DFT results

With RPBE, we obtain for TiTaNbC3 in I4mm (remark: doubtful: it includes the strain energy of another functional's geometry) a formation enthalpy of -0.7 eV atom⁻¹.
Calculations on ZnSe in P63/mmc with PET-OMat-S (machine-learned potential) yield a formation enthalpy of -0.4 eV atom⁻¹. Experimentally, ZnSe (stilleite, F-43m) has a formation enthalpy of -163 kJ/mol.
Calculations on BaBiLi in P6$_3$/mmc, No. 194 with DFT (LDA) yield a formation enthalpy of -0.9 eV atom⁻¹.
With DFT-PBE, we obtain for Al$_2$CuNi in P4/mmm, No. 123 a formation enthalpy of -0.4 eV atom⁻¹.
Calculations on TaMoN in P3m1 with DFT-PBE (remark: doubtful: it includes the strain energy of another functional's geometry) yield a formation enthalpy of -0.4 eV atom⁻¹.
With SevenNet-0 (machine-learned potential), we obtain for ordered Hf$_{0.25}$Ti$_{0.75}$N in P4/mmm, No. 123 a formation enthalpy of -1.8 eV atom⁻¹.
With DFT-PBEsol, we obtain for NaLi3Cl4 in Pm-3m a formation enthalpy of -1.8 eV atom⁻¹.
Calculations on L21-AlNi$_2$Ti with optB88-vdW yield a formation enthalpy of -0.6 eV atom⁻¹.
With DFT-PBEsol, we obtain for Ti2CGe MAX phase in P63/mmc a formation enthalpy of -0.9 eV atom⁻¹.
Calculations on T2-Al$_2$C$_2$Mg with DFT-PBEsol yield a formation enthalpy of -0.1 eV atom⁻¹.
Calculations on GeIrRuSi in P4mm, No. 99 with AM05 yield a formation enthalpy of -0.4 eV atom⁻¹.
Calculations on AlInN$_3$Sc in P3m1, No. 156 with DFT-r2SCAN yield a formation enthalpy of -1.1 eV atom⁻¹.
Calculations on C$_2$SiZr in R3m, No. 160 with DFT-PBEsol yield a formation enthalpy of 0.4 eV atom⁻¹.
With PET-OMat-S (machine-learned potential), we obtain for Cu3Au-type Pt$_3$Zn a formation enthalpy of -0.3 eV atom⁻¹.
With r²SCAN+D3(BJ), we obtain for β-cristobalite-like CO$_2$ (remark: doubtful: it includes the strain energy of another functional's geometry) a formation enthalpy of -1.0 eV atom⁻¹.
With PET-OMAD-S+D3(BJ) (machine-learned potential), we obtain for AsKSn in P6$_3$mc, No. 186 a formation enthalpy of -0.4 eV atom⁻¹.
With DFT-r2SCAN, we obtain for CHfTa in R3m, No. 160 a formation enthalpy of -0.7 eV atom⁻¹.
With DFT-PBEsol, we obtain for ordered CdTe$_{0.5}$S$_{0.5}$ in Cm, No. 8 a formation enthalpy of -0.5 eV atom⁻¹.
With PET-OMAD-S (machine-learned potential), we obtain for TaMo3 in Cmmm a formation enthalpy of 0.0 eV atom⁻¹.
With optB88-vdW, we obtain for HgSSe$_2$Zn$_2$ in I-4m2, No. 119 a formation enthalpy of -0.7 eV atom⁻¹.
With LAK, we obtain for B2 IrLu a formation enthalpy of -1.1 eV atom⁻¹. In the lab, it shows a formation enthalpy of -171 kJ/mol (298 K, high temperature calorimetry).
With DFT-PBEsol, we obtain for CdSe in P63/mmc a formation enthalpy of -0.4 eV atom⁻¹. Experiment gives CdSe (α, P63mc) a formation enthalpy of -143.1 kJ/mol (298.15 K, selected value from second and third law evaluations, vapour pressure and EMF).
With DFT-r2SCAN, we obtain for ordered HgTe$_{0.75}$S$_{0.25}$ in P-43m, No. 215 a formation enthalpy of -0.2 eV atom⁻¹.
Calculations on CNb$_2$ in P-3m1, No. 164 with DFT-PBEsol yield a formation enthalpy of -0.6 eV atom⁻¹. Experiment gives CNb2 (phase not stated) a formation enthalpy of -194.97 kJ/mol (298 K).
With PET-OMat-S (machine-learned potential), we obtain for HfVCSi in P4/mmm a formation enthalpy of 0.2 eV atom⁻¹.
With SevenNet-l3i5 (machine-learned potential), we obtain for MoNbTa in I4mm, No. 107 a formation enthalpy of -0.1 eV atom⁻¹.
With DFT-r2SCAN, we obtain for CuRu$_3$ in P-6m2, No. 187 a formation enthalpy of 0.1 eV atom⁻¹.
Calculations on TaW$_3$ in P4$_2$/mmc, No. 131 with MACE-MPA-0 (machine-learned potential) yield a formation enthalpy of 0.1 eV atom⁻¹.
With RPBE, we obtain for C15 HfW$_2$ in Fd-3m, No. 227 a formation enthalpy of -0.2 eV atom⁻¹.
Calculations on Li3Au in Fm-3m with PET-OMAD-S (machine-learned potential) yield a formation enthalpy of -0.4 eV atom⁻¹.
With DFT-r2SCAN, we obtain for GeSiV in I4mm, No. 107 a formation enthalpy of -0.2 eV atom⁻¹.
Calculations on LaPd in Cmcm with PET-OMAD-S (machine-learned potential) (remark: doubtful: it relaxed to a cell whose proportions differ from the given one's by over 8%) yield a formation enthalpy of -0.9 eV atom⁻¹. When it is measured, the formation enthalpy is -150 kJ/mol (298 K, high temperature calorimetry).